DFT results

Hg-Zn-Sn compound HgZn2Sn in F-43m, pressurized to 1 GPa
functional: PBE
calculated electronic band gap: 0.0 eV

Ni-Au-Sn compound Ni2AuSn in Cmcm, (001) in-plane biaxial strain of -1.2%
functional: vdW-DF-C09
calculated electronic band gap: 0.0 eV

TaNbO5 in Pmn21, +3% uniaxial strain along [001]
functional: r2SCAN+rVV10
calculated electronic band gap: 2.5 eV

tetragonal SZO in I4/mcm
functional: HSE06
calculated electronic band gap: 5.2 eV